Simulation summary

r2SCAN+rVV10 run on pristine copper (111) substrate, Si atom (bonded to 3 O and C) of intact adsorbed SiPh(OMe)3, adsorbed at an areal density of 0.67/nm² finished: shortest Si–O bond length = 1.63 Å, longest Si–O bond = 1.64 Å, Si–C bond length = 1.84 Å, height relative to the topmost heavy atom of the surface before adsorption = 3.0 Å